Ti3Ir2CuGaAl2 (space group Amm2) by SevenNet-l3i5 (machine-learned potential) → V/N 15 Å³ per atom